First-principles data

Crystal & Symmetry & System & Method & Remark & Highest stable charge [e] & Lowest stable charge [e] \\
\hline
rhombohedral Bi2Se3 & R-3m & Mg on Bi's site & r²SCAN+rVV10 with HSE06 band edges & this method missed its lab check & 0.00 & -1 \\